Calculated properties

compound  space group  system  functional  remark  result
InGa<sub>2</sub>AlO<sub>6</sub>  R3  -  DFT-PBEsol  -  harmonic average of the effective mass of holes over crystal directions 1.591 m_0
MgPb<sub>2</sub>S<sub>2</sub>Se  C2/m  V<sub>Mg</sub><sup>0</sup>, 30-atom supercell, elemental reference states  DFT-PBEsol  doubtful: it includes the strain energy of another functional's geometry  E<sub>f</sub> 3.5 eV